Simulation summary

Calculations on a C atom (in C6H19N3Sb; bonded to 3 H and N; C-N 1.45 Å; one of 4 alike) of reacted Sb(NMe2)3 (turned into C6H19N3Sb (with H from the slab, on O)) on α-cristobalite SiO2(101) surface with 4.9 single silanol groups per nm² (coverage 0.61 × 10¹⁴ cm⁻²) with PBEsol ΔSCF on r²SCAN+rVV10 geometries (remark: not checked against measurements; other products may be lower; less sure, as electrons probably drifted into a level that the hole pulls down) yield a core-level C 1s binding-energy shift (relative to C bonded to 3 H and N in gaseous Sb(NMe2)3) of 0.33 eV. Calculations on a C atom (in C11H13Hf; bonded to H, 2 C and Hf; one of 8 alike) of reacted HfCp2Me2 (split into C11H13Hf (on Ru) and CH3 (on Ru)) on bare Ru(0001) (coverage 0.99 per nm²) with PBEsol ΔSCF on r²SCAN+rVV10 geometries (remark: not checked against measurements; other products may be lower; a charge-transfer final state, so the main line may lie higher) yield a core-level C 1s binding-energy shift (relative to C bonded to H, 2 C and Hf in gaseous HfCp2Me2, after adding the adsorbate-free surface's work function) of -0.15 eV. With r²SCAN ΔSCF on r²SCAN+rVV10 geometries, we obtain for a C atom (in C9H24HfN3; bonded to 3 H and N; one of 3 alike) of the adsorbed product of the step O-H* + Hf(NEtMe)4 → O-Hf(NEtMe)3* + HNEtMe on hydroxylated monoclinic HfO2(-111) surface (2.3 terminal OH/nm², 2.3 bridging OH/nm²) (coverage 0.76 × 10¹⁴ cm⁻²) (remark: not checked against measurements; the product may have lower forms) a core-level C 1s binding-energy shift (relative to C bonded to 3 H and N in gaseous Hf(NEtMe)4) of -0.06 eV, an initial-state part of the C 1s shift (relative to C bonded to 3 H and N in gaseous Hf(NEtMe)4) of 0.67 eV and a final-state (screening) part of the C 1s shift (relative to C bonded to 3 H and N in gaseous Hf(NEtMe)4) of -0.73 eV. With r²SCAN ΔSCF on r²SCAN+rVV10 geometries, we obtain for a C atom (bonded to 3 H and In; one of 3 alike) of intact adsorbed InMe3 on a-Al2O3 functionalized with OH at 7.2 groups/nm² (coverage 0.90 × 10¹⁴ cm⁻²) (remark: not checked against measurements; one small patch, and a learned potential made the glass; the surface is metastable, as it has a lower form; at best metastable, as a reacted form is lower; a bond of the surface opens) a core-level C 1s binding-energy shift (relative to C bonded to 3 H and In in gaseous InMe3) of -1.43 eV, an initial-state part of the C 1s shift (relative to C bonded to 3 H and In in gaseous InMe3) of -0.53 eV and a final-state (screening) part of the C 1s shift (relative to C bonded to 3 H and In in gaseous InMe3) of -0.90 eV.